Calculated properties

r2SCAN+rVV10 gives the (012) surface of Ca$_3$Pd$_2$Ga$_9$ (#71) a specific surface energy of 1.18 J/m².
r²SCAN gives TiMn$_3$ (#8) a net spin moment of 0.00 μ_B/atom.
the study of a defect (r2SCAN, against HSE06's band edges) gives Mg incorporated on the Ti sublattice in ZnTiN$_2$ (#33) a defect formation energy at mid-gap under the most favorable growth conditions of 2.04 eV.
r²SCAN predicts that CaGa$_2$S$_4$ (#66) has a heat of formation of -1.30 eV atom⁻¹.
r²SCAN predicts that the (11$\bar{2}$1) surface of C40 HfSn$_2$ (remark: on (11−21), O next to Hf, H to Hf and Sn) has a dissociative chemisorption energy of H$_2$O with fragments on neighbouring sites at the r²SCAN level of -1.69 eV.
HSE06 gives Cs3Ta(O2)4 (I-42m) a calculated bandgap energy of 5.42 eV.
r²SCAN gives the (001) surface of KTiTaO5 (Pnma) a specific surface energy of 0.33 J/m².
r²SCAN predicts that VNi$_4$Zn$_3$ (#139) has a largest atomic magnetic moment of 1.53 μ_B, a μ_0M_s of 0.35 T, a magnitude of the spin polarisation P at the Fermi energy of 47 % and an energy of the lowest non-ferromagnetic order relative to the ferromagnetic state of 80 meV per magnetic atom.
r²SCAN gives CaAl$_2$O$_4$ (#11) a calculated bandgap energy of 5.70 eV.
r2SCAN+rVV10 gives langasite-type La$_3$Ga$_5$SnO$_{14}$ a bulk modulus K of 142 GPa.
r²SCAN predicts that Hf$_3$Ni$_2$Si$_3$ (#63) has a G-modulus of 102 GPa and a Young modulus of 257 GPa.
r²SCAN predicts that Sc$_4$GeS$_2$ (#63) has a G-modulus of 52 GPa and a Young modulus of 133 GPa.